Computed values

With r2SCAN, we obtain for an O atom (bonded to 2 In, 1 Ga and 1 Zn at 1.88 to 2.41 Å) in reduced-density amorphous InGaZnO4 (ρ = 5.53 g cm⁻³) (defect-free, melt-quenched sample 3) (remark: such values missed their lab check; a learned potential made the glass) a nuclear quadrupole coupling constant C_Q of ¹⁷O of 2.90 MHz and an asymmetry ηQ of the quadrupole coupling tensor of 0.24.